formula	space group	functional	formation energy [eV atom⁻¹]	experimental value
Ca₅Ga₂Sb₆	No. 55	r2SCAN+rVV10	-0.92	-
alpha-Li₃BO₃	-	r2SCAN+rVV10	-2.44	-
Zr₃ON	No. 148	r2SCAN	-1.95	-
CuV₄O₁₁	No. 8	r2SCAN+U	-2.09	-
Tl2GeS3	P-1	r2SCAN+rVV10	-0.50	-
Na₃Sc₂IrO₆	No. 12	r2SCAN	-2.46	-
Ca₃Cu₄Ge₄	No. 71	r2SCAN	-0.43	-
chalcopyrite NaPN₂	-	r2SCAN	-0.80	-
Sc₃Co₂Ge₃	No. 63	r2SCAN	-0.73	-
CaBePH	No. 156	r2SCAN	-0.89	-
FePt₂	No. 139	r2SCAN	-0.31	-
YZnAsO	No. 129	r2SCAN+rVV10	-2.06	-
Y3N2	R-3m	r2SCAN	-1.54	-
cubic perovskite BaNbO3	Pm-3m	r2SCAN	-3.12	-
BaSrNI	R-3m	r2SCAN+rVV10	-1.32	-
LiNbO3-type MnSnO₃	-	r2SCAN	-1.86	-
CoNb₄S₈	No. 194	r2SCAN+rVV10	-1.23	-
Hf₆O	No. 148	r2SCAN	-0.87	-
Er3GaS6	Cmc21	HSE06	-1.94	-
Sr2NdMn3O9	C2/c	r2SCAN	-2.75	-
SrAl₂Se₄	No. 66	r2SCAN	-1.48	-
Co(NO₃)₂·2H₂O	No. 14	r2SCAN+U	-0.82	Co(NO3)2(H2O)2 (phase not stated): formation enthalpy -244.2 kcal/mol (298 K)
Cu₈Ga	No. 139	r2SCAN	-0.04	-
BaTeS3	Pnma	r2SCAN	-1.07	-